formula, space group, case, method, remark, solute-vacancy binding energy (positive if they attract) [eV]
VN, "P-6m2, hexagonal", "vacancy-mediated Ir diffusion, on N's site, paired with a vacancy of N", RPBE on r2SCAN geometries, not checked against measurements; may not be converged with the cell's size; the host rearranges differently round the pair and the lone vacancy, 1.37